{"formula": "Pb₃O₄", "sg": "P4₂/mbc, tetragonal", "case": "substitutional Ti on the Pb site (3-fold site), 1/12 substitution", "xc": "PBEsol", "calculated widest gap near the Fermi level [eV]": 1.339, "calculated gap between filled and empty levels [eV]": 1.339, "expt.": "undoped Pb3O4 (red lead, P42/mbc): band gap = 2.25 eV"}